* Y6AuZn2 (Immm): r²SCAN intensity reflection coefficient at 450 nm 52 %, intensity reflection coefficient at 550 nm 57 %, intensity reflection coefficient at 633 nm 59 %, intensity reflection coefficient at 650 nm 60 %